Calculated properties

Calculations on a neutral Mo vacancy (VMo) in filled β-Mn-type Mo3Ni2N (supercell of 24 atoms) with r²SCAN+rVV10 yield a density of states within about 0.4 eV of the Fermi level of 0.757 states/eV per atom.

Calculations on a neutral La vacancy (VLa) (14-fold site) in La6CoZn2 [P-62m, No. 189] (supercell of 27 atoms) with r²SCAN+rVV10 yield a density of states within about 0.4 eV of the Fermi level of 1.077 states/eV per atom.

With WC, we obtain for Sr2Pt3AuGe4 [P-4m2, No. 115] a density of states within about 0.4 eV of the Fermi level of 0.444 states/eV per atom.

Calculations on substitutional Cr on the Ni site (CrNi) in δ-Al3Ni2 (1 in every 12 substituted) with LDA yield a density of states within about 0.4 eV of the Fermi level of 0.370 states/eV per atom, a spin polarisation near the Fermi level of -5.05 %, a net spin moment of the cell of 2.552 μB and a largest spin moment on one atom of 2.133 μB.

Calculations on La4CuZn [P4/mmm] with PBEsol yield a density of states within about 0.4 eV of the Fermi level of 1.165 states/eV per atom.

With r2SCAN, we obtain for substitutional W on the Ta site (W_Ta) (site 2 of 2) in Ta3Ti2VC6 [P-1, No. 2] (1 in every 6 substituted) a density of states within about 0.4 eV of the Fermi level of 0.352 states/eV per atom.

With GFN1-xTB (tight binding), we obtain for PtTiNb2S8 [P3m1, No. 156] a density of states within about 0.4 eV of the Fermi level of 0.911 states/eV per atom.

With r²SCAN+rVV10, we obtain for Fe7Co [Pmmm, No. 47] a density of states within about 0.4 eV of the Fermi level of 0.605 states/eV per atom, a spin polarisation near the Fermi level of -53.87 % and a largest spin moment on one atom of 2.896 μB.

Calculations on Ti3InS6 [P-3m1, No. 164] with vdW-DF2 yield a density of states within about 0.4 eV of the Fermi level of 0.408 states/eV per atom.

With r²SCAN+rVV10, we obtain for W substituting for Co (12-fold site) in Co2Al5 [P63/mmc] (1 in 8) a density of states within about 0.4 eV of the Fermi level of 0.358 states/eV per atom.

With HSE06, we obtain for substitutional Sc on the Ti site (ScTi) in Mg2TiPd9 [P4/mmm, No. 123] (1 in every 4 substituted) a density of states within about 0.4 eV of the Fermi level of 0.592 states/eV per atom.

Calculations on As substituting for Ge (site 5 of 8) in Sn3Si5Ge8 [R3m] (1 in 24) with BEEF-vdW yield a density of states within about 0.4 eV of the Fermi level of 0.137 states/eV per atom.

With TM, we obtain for TaWGeSi3 [P4mm] a density of states within about 0.4 eV of the Fermi level of 0.235 states/eV per atom.

With HSE06, we obtain for a neutral Bi vacancy (VBi) in Ge2BiGaTe5 [R3m, No. 160] (supercell of 36 atoms) (remark: doubtful) a density of states within about 0.4 eV of the Fermi level of 0.371 states/eV per atom.

With r2SCAN, we obtain for Cd substituting for Sc in ScTa2Al4 [I4/mmm] (1 in 4) a density of states within about 0.4 eV of the Fermi level of 0.421 states/eV per atom.

Calculations on Ni2Pd2Cu [Cmcm, No. 63] with r2SCAN yield a density of states within about 0.4 eV of the Fermi level of 0.996 states/eV per atom, a spin polarisation near the Fermi level of -69.79 %, a largest spin moment on one atom of 0.932 μB, an energy of mixing from Pd4Cu and Ni4Cu in the I4/mmm structure of 35.46 meV/atom, a Poisson's ratio (Hill average) of 0.391 and a longitudinal speed of sound in a polycrystal of 4.861 km/s.

With PBEsol, we obtain for Ca2IrPt3Al4 [P-4m2] a density of states within about 0.4 eV of the Fermi level of 0.420 states/eV per atom.

With HSE06, we obtain for Cu2Al5 [R-3m, No. 166] a density of states within about 0.4 eV of the Fermi level of 0.291 states/eV per atom.

With N12, we obtain for a neutral Pd vacancy (VPd) in Y2PdAg [P4/mmm, No. 123] (supercell of 32 atoms) a density of states within about 0.4 eV of the Fermi level of 0.801 states/eV per atom.

With PBEsol, we obtain for Sc3ZrSn2N2 [P3m1, No. 156] a density of states within about 0.4 eV of the Fermi level of 0.385 states/eV per atom.

With r²SCAN+SOC, we obtain for V3Ru [Cmcm, No. 63] a density of states within about 0.4 eV of the Fermi level of 0.656 states/eV per atom.

With HSE06, we obtain for Sc4Pb5Ge3 [Cm, No. 8] a density of states within about 0.4 eV of the Fermi level of 0.428 states/eV per atom and an energy of mixing from ScGe2 and ScPb2 in the Cmcm structure of 86.76 meV/atom.

Calculations on a neutral Se vacancy (VSe) (3-fold site) in Sb10Se3 [R-3m, No. 166] (supercell of 52 atoms) with r²SCAN+D3(BJ)-ATM yield a density of states within about 0.4 eV of the Fermi level of 0.216 states/eV per atom.

With LDA, we obtain for a neutral Ni-on-Ag antisite defect (NiAg) in Ni7Ag2 [P-31m, No. 162] (supercell of 27 atoms) a density of states within about 0.4 eV of the Fermi level of 1.559 states/eV per atom, a spin polarisation near the Fermi level of -61.28 %, a net spin moment of the cell of 12.42 μB and a largest spin moment on one atom of 0.605 μB.